InGa$_2$N$_2$As (P3m1), neutral point defect $\mathrm{Va_{N}}$ (next to 4 Ga), 48-atom cell by r2SCAN (remark: doubtful) → cell spin magnetic moment 0.042 μB, largest local spin magnetic moment μ$_{spin}$ 0.003 μB